Simulation summary

We ran r2SCAN on W2N3 [P6_3/mmc, hexagonal] and found that its ρ is 11.80 g cm⁻³, its E_coh is 6.25 eV per atom and its density of states at the Fermi level is 0.371 per eV per atom. When In2RhCo3Ti2 [Pn-3m, cubic] is calculated with r2SCAN, the ρ is 8.63 g cm⁻³, the decomposition energy (negative if stable) is 9 meV/atom, the E_coh is 4.61 eV per atom and the density of states at the Fermi level is 0.33 per eV per atom. We ran r2SCAN+rVV10 on InRhSb2 [P2_1/c, monoclinic] and found that its ρ is 8.24 g cm⁻³, its decomposition energy (negative if stable) is 54 meV/atom, its E_coh is 3.89 eV per atom and its density of states at the Fermi level is 0.18 per eV per atom. We ran r2SCAN on DyMn2Si2 [I4/mmm] and found that its ρ is 6.94 g cm⁻³, its decomposition energy (negative if stable) is -55 meV/atom and its density of states at the Fermi level is 0.38 per eV per atom. When AlMn3MoAs4 [Pm, monoclinic] is calculated with r2SCAN+rVV10, the ρ is 6.51 g cm⁻³, the decomposition energy (negative if stable) is 113 meV/atom, the E_coh is 3.94 eV per atom and the density of states at the Fermi level is 0.34 per eV per atom. We ran r2SCAN on antiperovskite Sr3SbN and found that its ρ is 4.75 g cm⁻³ and its decomposition energy (negative if stable) is -98 meV/atom. We ran r2SCAN on ScZnN [P3, trigonal] and found that its ρ is 5.49 g cm⁻³, its decomposition energy (negative if stable) is 106 meV/atom, its E_coh is 4.78 eV per atom and its density of states at the Fermi level is 0.15 per eV per atom. We ran r2SCAN on Sn9In6Ru5Nb7 [Pmm2, orthorhombic] (non-spin-polarized) and found that its ρ is 7.90 g cm⁻³, its E_coh is 4.52 eV per atom and its density of states at the Fermi level is 0.448 per eV per atom. When Al2MgO4 (Fd-3m) is measured, the cohesive energy is 6.101 eV per atom. When Al2MgO4 (spinel, Fd-3m) is measured, the density is 3.57 g/cm³ (polycrystal, Raytran spinel). We ran r2SCAN on Al2MgO4 [R3m, rhombohedral] and found that its ρ is 3.47 g cm⁻³ and its E_coh is 5.98 eV per atom. When AgSiTe2 [P-1, triclinic] is calculated with r2SCAN+rVV10, the ρ is 5.29 g cm⁻³, the decomposition energy (negative if stable) is 2 meV/atom and the E_coh is 3.34 eV per atom. When AlOI [Pca2_1, orthorhombic] is calculated with r2SCAN+rVV10, the ρ is 4.16 g cm⁻³, the decomposition energy (negative if stable) is 82 meV/atom and the E_coh is 4.79 eV per atom. We ran r2SCAN on ZrCu2GeO6 [C2/c, monoclinic] and found that its ρ is 5.25 g cm⁻³ and its E_coh is 5.30 eV per atom. Measurements on SrBr2 (P4/n) find a density of 4.22 g/cm³ (288 to 298 K) and a cohesive energy of 3.83 eV per atom (heats of formation). We ran r2SCAN on fluorite-type SrBr2 and found that its ρ is 4.05 g cm⁻³, its decomposition energy (negative if stable) is 11 meV/atom and its E_coh is 3.89 eV per atom. We ran r2SCAN+rVV10 on Bi2YSbTe6 [P2_1/c, monoclinic] and found that its ρ is 6.67 g cm⁻³, its decomposition energy (negative if stable) is 11 meV/atom and its E_coh is 3.30 eV per atom. We ran r2SCAN on BiBaSbSe2 [P2_1/m, monoclinic] and found that its ρ is 5.86 g cm⁻³, its decomposition energy (negative if stable) is 37 meV/atom, its E_coh is 3.47 eV per atom and its density of states at the Fermi level is 0.02 per eV per atom. When WSnSr2O6 [P2_1, monoclinic] is calculated with r2SCAN, the ρ is 6.18 g cm⁻³, the decomposition energy (negative if stable) is 72 meV/atom and the E_coh is 5.79 eV per atom. When FeHf2ZrN5 [C2/m] is calculated with r2SCAN, the ρ is 8.32 g cm⁻³, the decomposition energy (negative if stable) is 60 meV/atom and the E_coh is 6.64 eV per atom. We ran r2SCAN+U on CrMoF6 [R-3] and found that its ρ is 4.23 g cm⁻³ and its decomposition energy (negative if stable) is -6 meV/atom. When CaB2TeO6 [Pna2_1, orthorhombic] is calculated with r2SCAN, the ρ is 3.85 g cm⁻³, the decomposition energy (negative if stable) is 48 meV/atom and the E_coh is 5.71 eV per atom. When Os2Cs4O3Br9 [I4/mmm, tetragonal] is calculated with r2SCAN+rVV10, the ρ is 4.86 g cm⁻³, the decomposition energy (negative if stable) is 28 meV/atom and the E_coh is 3.57 eV per atom. We ran r2SCAN on Mo9Ge [P-1, triclinic] and found that its ρ is 10.00 g cm⁻³, its decomposition energy (negative if stable) is 110 meV/atom, its E_coh is 5.41 eV per atom and its density of states at the Fermi level is 0.60 per eV per atom. When BiP4 [Amm2] (no spin) is calculated with r2SCAN+rVV10, the ρ is 4.63 g cm⁻³, the E_coh is 3.32 eV per atom and the density of states at the Fermi level is 0.06 per eV per atom. When AlSc4LiS8 [F-43m, cubic] is calculated with r2SCAN, the ρ is 2.69 g cm⁻³, the decomposition energy (negative if stable) is 22 meV/atom and the E_coh is 5.17 eV per atom. When NaMnVF7 [Cc] is calculated with r2SCAN+U, the ρ is 2.84 g cm⁻³. We ran r2SCAN on IrNi2Fe2 [Pmmn, orthorhombic] and found that its ρ is 11.65 g cm⁻³, its decomposition energy (negative if stable) is 71 meV/atom, its E_coh is 5.24 eV per atom and its density of states at the Fermi level is 0.67 per eV per atom. We ran r2SCAN on Ga2B [C2/m, monoclinic] and found that its ρ is 5.24 g cm⁻³, its decomposition energy (negative if stable) is 113 meV/atom, its E_coh is 3.84 eV per atom and its density of states at the Fermi level is 0.21 per eV per atom. We ran r2SCAN+rVV10 on AuCuFe2P2 [P2_1/m, monoclinic] and found that its ρ is 9.68 g cm⁻³, its decomposition energy (negative if stable) is 291 meV/atom, its E_coh is 4.20 eV per atom and its density of states at the Fermi level is 0.43 per eV per atom. We ran r2SCAN+rVV10 on Bi4NiY2 [P4/nmm, tetragonal] and found that its ρ is 9.61 g cm⁻³, its E_coh is 3.96 eV per atom and its density of states at the Fermi level is 0.551 per eV per atom. We ran r2SCAN on ZnAg2 [I4/mmm, tetragonal] (non-spin-polarized) and found that its ρ is 9.68 g cm⁻³, its E_coh is 2.43 eV per atom and its density of states at the Fermi level is 0.254 per eV per atom. When SnAlFe2 [P-3m1, trigonal] is calculated with r2SCAN, the ρ is 6.62 g cm⁻³, the decomposition energy (negative if stable) is 58 meV/atom and the E_coh is 4.16 eV per atom. When ZnBaSbTe4 [Cmce, orthorhombic] is calculated with r2SCAN, the ρ is 5.20 g cm⁻³, the decomposition energy (negative if stable) is 66 meV/atom and the E_coh is 2.92 eV per atom. We ran r2SCAN+rVV10 on Cu2Hg2O5 [Pna21] and found that its ρ is 9.08 g cm⁻³, its decomposition energy (negative if stable) is 36 meV/atom and its E_coh is 3.21 eV per atom.